Calculated properties

m-O$_2$Zr, $\mathrm{F_{O}}$–$\mathrm{N_{O}}$ center, charge -1, spin 1/2, on the O site with 4 Zr at a mean 2.21 Å and the O site with 3 Zr at a mean 2.09 Å, about C1 symmetry, nucleus: Zr with 6 O at 2.10 to 2.30 Å and 1 F at 2.18 Å, with the most spin by r2SCAN on HSE06 geometries (remark: hardly checked against measurements for such a metal; the orbital term is left out, and may be large; the isotropic part lacks core polarization; in a test radical the isotropic part was over 25% off the all-electron value) -> axial ⁹¹Zr hyperfine coupling b (A∥ = a + 2b) -8.52 MHz